First-principles data

* Cu2Cr3SnS8 (space group #166): r²SCAN (remark: metallic, and in good metals electrons carry most of the heat) B/G ratio 2.31, longitudinal sound velocity 5.76 km s⁻¹, shear-wave speed c_s 3.02 km s⁻¹, mean sound velocity v_m 3.38 km s⁻¹, Debye temp. 383 K, κ_min 0.96 W/m-K
* PuAm2O6 (space group #164): r2SCAN+U avg. Bader vol. (Pu) 15.1 Å^3, avg. Bader vol. (Am) 15.2 Å^3, avg. Bader vol. (O) 12.0 Å^3
* CuFeRhS4 (space group #91): r2SCAN shifted to the HSE06 gap calculated onset energy in excess of the band gap E_g 0.36 eV, direct-transition absorption onset at α = 10 × 10⁴ cm⁻¹ 0.71 eV, linear absorption coefficient (direct transitions, 589 nm) 33 per μm, maximum theoretical PV efficiency for a 0.5-micrometer-thick absorber (direct absorption only) 1.1 %
* TbFe2Si2 (space group I4/mmm): r²SCAN number of electrons in occupied 5d states per Tb atom 2.4, occupied Tb 5d band center relative to the Fermi level -2.86 eV, number of electrons in occupied 3d states per Fe atom 6.8, occupied Fe 3d band center relative to the Fermi level -2.75 eV, number of electrons in occupied 3p states per Si atom 3.1, occupied Si 3p band center relative to the Fermi level -3.42 eV
* BaZnIn2Al (space group #119): r²SCAN volume 26.2 Å³/atom
* GaSnBrCl2 (space group #11): r2SCAN+rVV10 electron effective mass along [010] 0.48 m₀, effective mass of electrons normal to the (100) plane 0.57 m₀, electron effective mass along the c axis 1.9 m₀
* Mg8PtSn2 (space group #71): r²SCAN principal EFG component V_zz at the Sn site 2.28 ×10²¹ V/m², η of the EFG at Sn 0.70
* AcCoIrO6 (space group #149): r2SCAN+U shifted to the HSE06 gap static index of refraction (electronic only) 2.58, electronic part of the relative permittivity (ε_el) 6.64, refractive index at 589 nm 3.38, long-wavelength Δn 0.069, birefringence value (Δn) at λ = 589 nm 0.372, direct-transition absorption onset at α = 1 × 10⁴ cm⁻¹ 1.89 eV
* Ta2C (space group #58): r²SCAN plasma energy 3.35 eV, root-mean-square Fermi velocity 5.14 ×10⁵ m/s, interconnect figure of merit ρλ 23.9 ×10⁻¹⁶ Ω m², lowest free-carrier plasma energy 3.16 eV, maximum Drude plasma frequency 3.47 eV, resistivity scaling figure of merit ρλ for the best axis 22.1 ×10⁻¹⁶ Ω m²
* K3WO3F3 (space group #146): r²SCAN ab-plane effective electron mass 3.0 m₀, electron effective mass along the c axis 7.0 m₀
* Mg5Au3Zn (space group P63/mcm): r²SCAN imaginary dielectric function ε_2 (interband only) at 0.5 eV 132, imaginary dielectric function ε_2 (interband only) at 0.75 eV 84, imaginary dielectric function ε_2 (interband only) at 1 eV 59, imaginary dielectric function ε_2 (interband only) at 1.25 eV 39, imaginary dielectric function ε_2 (interband only) at 1.5 eV 27, imaginary dielectric function ε_2 (interband only) at 2 eV 13
* BaCaFeSe3 (space group #63): r2SCAN+rVV10 minimum Fe–Se interatomic distance 2.42 Å, minimum Ca–Se interatomic distance 2.87 Å, minimum Ba–Se interatomic distance 3.25 Å